Calculations on BiK$_2$Rb (space group Fm-3m) with r²SCAN+rVV10 yield a 6p orbital population per Bi atom (occupied states) of 4.8 and a bismuth 6p band centre (filled states only, valence band top at zero) of -0.39 eV. With r2SCAN meta-GGA, we obtain for AcLi$_2$PO (space group Cmcm) a 6d orbital population per Ac atom (occupied states) of 1.6, an actinium 6d band centre (filled states only, valence band top at zero) of -3.43 eV, a 5f orbital population per Ac atom (occupied states) of 0.5, an actinium 5f band centre (filled states only, valence band top at zero) of -2.95 eV, a 3p orbital population per P atom (occupied states) of 4.3 and a phosphorus 3p band centre (filled states only, valence band top at zero) of -1.72 eV. Calculations on Ga$_2$ZnNb (space group P4/mmm) with r2SCAN meta-GGA yield a 4p orbital population per Ga atom (occupied states) of 2.3 and a gallium 4p band centre (filled states only, Fermi level at zero) of -4.67 eV. Calculations on Ti8C5O3 (space group R-3m) with r2SCAN meta-GGA yield a 3d orbital population per Ti atom (occupied states) of 2.6, a titanium 3d band centre (filled states only, Fermi level at zero) of -3.70 eV, a 2p orbital population per C atom (occupied states) of 3.4, a carbon 2p band centre (filled states only, Fermi level at zero) of -3.87 eV, a 2p orbital population per O atom (occupied states) of 5.0 and an oxygen 2p band centre (filled states only, Fermi level at zero) of -6.71 eV. With r²SCAN+rVV10, we obtain for thallium carbonate (space group C2/m) a 2p orbital population per O atom (occupied states) of 4.7 and an oxygen 2p band centre (filled states only, valence band top at zero) of -3.27 eV. Calculations on SnHg$_2$Cl$_6$ (space group C2/c) with r²SCAN+rVV10 yield a 5d orbital population per Hg atom (occupied states) of 9.9, a mercury 5d band centre (filled states only, valence band top at zero) of -6.27 eV, a 5s orbital population per Sn atom (occupied states) of 1.9, a tin 5s band centre (filled states only, valence band top at zero) of -4.26 eV, a 5p orbital population per Sn atom (occupied states) of 1.4 and a 3p orbital population per Cl atom (occupied states) of 5.5. Calculations on Bi$_2$PdFeHf$_2$ (space group I-42d) with r2SCAN meta-GGA yield a 5d orbital population per Hf atom (occupied states) of 3.0, a hafnium 5d band centre (filled states only, valence band top at zero) of -2.18 eV, a 3d orbital population per Fe atom (occupied states) of 7.2, an iron 3d band centre (filled states only, valence band top at zero) of -0.99 eV, a 4d orbital population per Pd atom (occupied states) of 9.2 and a palladium 4d band centre (filled states only, valence band top at zero) of -4.21 eV. Calculations on Zn$_2$IrRh$_3$ (space group P4/mmm) with r2SCAN meta-GGA yield a 4d orbital population per Rh atom (occupied states) of 8.5, a rhodium 4d band centre (filled states only, Fermi level at zero) of -2.63 eV, a 5d orbital population per Ir atom (occupied states) of 7.8, an iridium 5d band centre (filled states only, Fermi level at zero) of -3.74 eV, a 3d orbital population per Zn atom (occupied states) of 10 and a zinc 3d band centre (filled states only, Fermi level at zero) of -7.15 eV. With r²SCAN+rVV10, we obtain for AuCs$_2$ICl$_6$ (space group I4/mmm) a 5p orbital population per Cs atom (occupied states) of 6.0, a cesium 5p band centre (filled states only, valence band top at zero) of -8.32 eV, a 5d orbital population per Au atom (occupied states) of 9.4, a gold 5d band centre (filled states only, valence band top at zero) of -3.49 eV, a 5p orbital population per I atom (occupied states) of 4.2 and a 3p orbital population per Cl atom (occupied states) of 5.5. Calculations on Sc3Ir3Ge2Si (space group P-62m) with r2SCAN meta-GGA yield a 3d orbital population per Sc atom (occupied states) of 1.9, a scandium 3d band centre (filled states only, Fermi level at zero) of -2.55 eV, a 5d orbital population per Ir atom (occupied states) of 8.1, an iridium 5d band centre (filled states only, Fermi level at zero) of -3.31 eV, a 4s orbital population per Ge atom (occupied states) of 1.4 and a germanium 4s band centre (filled states only, Fermi level at zero) of -9.48 eV. With r²SCAN+U+rVV10, we obtain for FeSeBr$_7$ (space group Pc) a 3d orbital population per Fe atom (occupied states) of 5.9, an iron 3d band centre (filled states only, valence band top at zero) of -5.25 eV, a 4p orbital population per Se atom (occupied states) of 3.3, a 4p orbital population per Br atom (occupied states) of 5.3 and a bromine 4p band centre (filled states only, valence band top at zero) of -1.42 eV. Calculations on TlMgTiCl6 (space group Cc) with r²SCAN+U+rVV10 yield a 6s orbital population per Tl atom (occupied states) of 2.0, a thallium 6s band centre (filled states only, valence band top at zero) of -3.70 eV, a 6p orbital population per Tl atom (occupied states) of 0.7, a 3d orbital population per Ti atom (occupied states) of 2.4, a titanium 3d band centre (filled states only, valence band top at zero) of -2.50 eV and a 3p orbital population per Cl atom (occupied states) of 5.6. With r2SCAN meta-GGA, we obtain for Al$_9$Ni$_2$La (space group P6/mmm) a 5d orbital population per La atom (occupied states) of 2.2, a lanthanum 5d band centre (filled states only, Fermi level at zero) of -2.30 eV, a 4f orbital population per La atom (occupied states) of 0.2, a lanthanum 4f band centre (filled states only, Fermi level at zero) of -1.42 eV, a 3d orbital population per Ni atom (occupied states) of 8.9 and a nickel 3d band centre (filled states only, Fermi level at zero) of -3.37 eV. With r2SCAN meta-GGA, we obtain for Ge7Si9 (space group P1) a 4s orbital population per Ge atom (occupied states) of 1.3, a germanium 4s band centre (filled states only, valence band top at zero) of -9.33 eV, a 4p orbital population per Ge atom (occupied states) of 2.8, a germanium 4p band centre (filled states only, valence band top at zero) of -3.66 eV, a 3p orbital population per Si atom (occupied states) of 2.7 and a silicon 3p band centre (filled states only, valence band top at zero) of -3.85 eV. With r2SCAN meta-GGA, we obtain for GaIn$_2$Sr (space group Amm2) a 4p orbital population per Ga atom (occupied states) of 2.2 and a gallium 4p band centre (filled states only, Fermi level at zero) of -2.84 eV. Calculations on KMoO$_8$P$_2$ (space group P2$_1$/c) with r²SCAN+U yield a 3p orbital population per K atom (occupied states) of 6.0, a potassium 3p band centre (filled states only, valence band top at zero) of -11.61 eV, a 4d orbital population per Mo atom (occupied states) of 3.5, a molybdenum 4d band centre (filled states only, valence band top at zero) of -4.47 eV, a 3p orbital population per P atom (occupied states) of 1.1 and a phosphorus 3p band centre (filled states only, valence band top at zero) of -6.08 eV. Calculations on BaSrCaAu2 (space group C2/m) with r2SCAN meta-GGA yield a 5p orbital population per Ba atom (occupied states) of 6.0, a barium 5p band centre (filled states only, Fermi level at zero) of -14.43 eV, a 5d orbital population per Au atom (occupied states) of 9.9 and a gold 5d band centre (filled states only, Fermi level at zero) of -4.86 eV. Calculations on YZr3Ir2 (space group Pmc21) with r2SCAN meta-GGA yield a 4d orbital population per Y atom (occupied states) of 2.1, an yttrium 4d band centre (filled states only, Fermi level at zero) of -2.13 eV, a 4d orbital population per Zr atom (occupied states) of 3.0, a zirconium 4d band centre (filled states only, Fermi level at zero) of -2.24 eV, a 5d orbital population per Ir atom (occupied states) of 7.9 and an iridium 5d band centre (filled states only, Fermi level at zero) of -3.14 eV. With r2SCAN meta-GGA, we obtain for V$_6$BC$_3$ (space group P2$_1$/m) a 3d orbital population per V atom (occupied states) of 3.9, a vanadium 3d band centre (filled states only, Fermi level at zero) of -2.58 eV, a 2p orbital population per B atom (occupied states) of 2.7, a boron 2p band centre (filled states only, Fermi level at zero) of -3.22 eV, a 2p orbital population per C atom (occupied states) of 3.3 and a carbon 2p band centre (filled states only, Fermi level at zero) of -4.43 eV. With r2SCAN meta-GGA, we obtain for ordered Ta$_{1.5}$Nb$_{1.5}$Sn (space group Pmm2) a 5p orbital population per Sn atom (occupied states) of 2.9 and a tin 5p band centre (filled states only, Fermi level at zero) of -3.37 eV. With r2SCAN meta-GGA, we obtain for LuTi2Ga4 (space group I4/mmm) a 5d orbital population per Lu atom (occupied states) of 2.3, a lutetium 5d band centre (filled states only, Fermi level at zero) of -2.48 eV, a 4f orbital population per Lu atom (occupied states) of 14, a lutetium 4f band centre (filled states only, Fermi level at zero) of -4.87 eV, a 3d orbital population per Ti atom (occupied states) of 2.9 and a titanium 3d band centre (filled states only, Fermi level at zero) of -1.56 eV. With r2SCAN meta-GGA, we obtain for BiPbLiF$_8$ (space group I-4) a 6p orbital population per Bi atom (occupied states) of 0.9, a bismuth 6p band centre (filled states only, valence band top at zero) of -3.79 eV, a 2p orbital population per F atom (occupied states) of 5.6 and a fluorine 2p band centre (filled states only, valence band top at zero) of -2.35 eV. With r²SCAN+rVV10, we obtain for KScGeS4 (space group P21/m) a 3p orbital population per K atom (occupied states) of 6.0, a potassium 3p band centre (filled states only, valence band top at zero) of -13.28 eV, a 3d orbital population per Sc atom (occupied states) of 1.5, a 4s orbital population per Ge atom (occupied states) of 1.1, a germanium 4s band centre (filled states only, valence band top at zero) of -10.29 eV and a 4p orbital population per Ge atom (occupied states) of 2.2. Calculations on C$_5$H$_5$Ag$_2$Cl$_2$NS (space group P2$_1$/c) with r²SCAN+rVV10 yield a 4d orbital population per Ag atom (occupied states) of 9.9, a silver 4d band centre (filled states only, valence band top at zero) of -2.54 eV, a 2p orbital population per C atom (occupied states) of 2.6, a carbon 2p band centre (filled states only, valence band top at zero) of -5.78 eV, a 2p orbital population per N atom (occupied states) of 3.0 and a nitrogen 2p band centre (filled states only, valence band top at zero) of -7.17 eV. With r2SCAN meta-GGA, we obtain for BiAm3O3 (space group C2/m) a 5f orbital population per Am atom (occupied states) of 6.4, an americium 5f band centre (filled states only, Fermi level at zero) of -0.80 eV, a 2p orbital population per O atom (occupied states) of 4.7 and an oxygen 2p band centre (filled states only, Fermi level at zero) of -4.62 eV. With r2SCAN meta-GGA, we obtain for Ag2Mo3O9(SeO3) (space group P21/c) a 2p orbital population per O atom (occupied states) of 4.7 and an oxygen 2p band centre (filled states only, valence band top at zero) of -3.76 eV. Calculations on Ru$_2$BiO$_7$ (space group I2$_1$2$_1$2$_1$) with r2SCAN meta-GGA yield a 2p orbital population per O atom (occupied states) of 4.8 and an oxygen 2p band centre (filled states only, Fermi level at zero) of -3.70 eV. Calculations on TlAgThCl6 (space group P-31c) with r²SCAN+rVV10 yield a 6s orbital population per Tl atom (occupied states) of 2.0, a thallium 6s band centre (filled states only, valence band top at zero) of -3.25 eV, a 6p orbital population per Tl atom (occupied states) of 0.7, a 4d orbital population per Ag atom (occupied states) of 9.9, a silver 4d band centre (filled states only, valence band top at zero) of -1.63 eV and a 6d orbital population per Th atom (occupied states) of 2.0. Calculations on Fe$_2$Sc$_6$Ge (space group Immm) with r2SCAN meta-GGA yield a 3d orbital population per Sc atom (occupied states) of 1.9, a scandium 3d band centre (filled states only, Fermi level at zero) of -1.43 eV, a 3d orbital population per Fe atom (occupied states) of 6.9, an iron 3d band centre (filled states only, Fermi level at zero) of -2.24 eV, a 4s orbital population per Ge atom (occupied states) of 1.5 and a germanium 4s band centre (filled states only, Fermi level at zero) of -8.78 eV. With r2SCAN meta-GGA, we obtain for Ti2NiPtAl2 (space group P-6m2) a 3d orbital population per Ti atom (occupied states) of 2.9, a titanium 3d band centre (filled states only, Fermi level at zero) of -1.97 eV, a 3d orbital population per Ni atom (occupied states) of 8.8, a nickel 3d band centre (filled states only, Fermi level at zero) of -2.17 eV, a 5d orbital population per Pt atom (occupied states) of 9.0 and a platinum 5d band centre (filled states only, Fermi level at zero) of -4.39 eV. With r²SCAN+rVV10, we obtain for C$_{14}$H$_8$MnN$_8$ (space group C2/c) a 3d orbital population per Mn atom (occupied states) of 5.2, a manganese 3d band centre (filled states only, valence band top at zero) of -1.79 eV, a 2p orbital population per C atom (occupied states) of 2.4, a carbon 2p band centre (filled states only, valence band top at zero) of -5.87 eV, a 2p orbital population per N atom (occupied states) of 3.5 and a nitrogen 2p band centre (filled states only, valence band top at zero) of -4.76 eV. Calculations on PuTlK$_2$Cl$_6$ (space group P2$_1$/c) with r²SCAN+U yield a 3p orbital population per K atom (occupied states) of 6.0, a potassium 3p band centre (filled states only, valence band top at zero) of -12.96 eV, a 6s orbital population per Tl atom (occupied states) of 1.9, a thallium 6s band centre (filled states only, valence band top at zero) of -3.89 eV, a 6p orbital population per Tl atom (occupied states) of 0.7 and a 6d orbital population per Pu atom (occupied states) of 1.8.